Simulation summary

DD-r2SCAN predicts that Ir on Al's site in alpha-Al2O3 (R-3c) (net spin 2 μB at charge -2 and 1 μB at charge -3) (remark: one charge is never the lowest (negative U); the spin is unsure; such values missed their lab check) has a structural relaxation energy of the q = -2 state from the atomic positions of the q = -3 state of 2.71 eV.

PBE0-D3(BJ)//ωB97X-D3(BJ) gives the reaction Zn(OSiH3)(g) + e⁻ → Zn(g) + SiH3O⁺(g, rearranged) + 2e⁻ (remark: not checked against measurements) a minimum energy thermochemically required for the reaction at 0 K of 8.28 eV.

harmonic transition-state theory on r2SCAN+rVV10//rev-vdW-DF2 predicts that the reaction of Ir(acac)2* with O* to form Ir(CH3C(O)CC(CH3)O)(acac)* and OH* on the Ir(211) surface (acac: acetylacetonate) (remark: the same calculation in rev-vdW-DF2 missed its lab check on barriers; the barrier may be too low, as DFT didn't follow the whole path; the barrier may be far too high, as the path may not begin at the reactant's lowest pose) has a common logarithm of the rate constant of the forward reaction in s⁻¹ per site, at 200 °C and unit coverages of -13.8, a common logarithm of the rate constant of the forward reaction in s⁻¹ per site, at 300 °C and unit coverages of -9.1, a common logarithm of the rate constant of the forward reaction in s⁻¹ per site, at 400 °C and unit coverages of -5.9 and a log10 k_b (s⁻¹ per site, unit coverages) at 300 °C of -13.0.

LAK on r2SCAN geometries gives an O atom (bonded to 3 Zn; to 1 In and 3 Zn without the defect; 3.03 Å from the defect) at an O vacancy (charge 0; the missing O was bonded to 3 In and 1 Zn; nearest metals Zn at 1.8 Å, In at 2.0 Å, In at 2.5 Å, In at 2.7 Å and Zn at 2.8 Å) in amorphous In-Zn oxide (In:Zn = 1:1) (remark: such values missed their lab check; a learned potential made the glass) a C_Q(¹⁷O) of 2.25 MHz.